{"formula": "the reaction SiF3* → SiF2* + F* on Si-terminated NbSi2(10-12)", "xc": "r²SCAN+rVV10//rev-vdW-DF2", "remark": "not checked against measurements", "ΔE of reaction with adsorbates at infinite separation [eV]": 0.26}
{"formula": "pristine TiN(100)", "case": "reaction MoCl5 → MoCl5* (between the inhibitors) at a full inhibitor layer of aniline (bound by aniline → C6H6N* + ½ H2; 4.5 per nm²), 1.78 nm² surface unit cell", "xc": "rev-vdW-DF2//r²SCAN+rVV10", "remark": "not checked against measurements", "energy of the adsorbed products relative to the separated reactants [eV]": -1.11}
{"formula": "the reaction SiHI* → SiI* + H* on Si-terminated hexagonal MoSi2(10-11)", "xc": "rev-vdW-DF2", "remark": "not checked against measurements; the surface itself rearranges", "ΔE of reaction with adsorbates at infinite separation [eV]": -0.44}
{"formula": "bare C54-TiSi2(001)", "case": "reaction Ru(tmm)(CO)3 → Ru(CO)3* + tmm* (Ru(tmm)(CO)3 = tricarbonyl(trimethylenemethane)ruthenium), 1.57 nm² cell", "xc": "RPBE//r²SCAN+rVV10", "remark": "not checked against measurements; the slab has a lower form", "energy of the adsorbed products relative to the separated reactants [eV]": -1.90}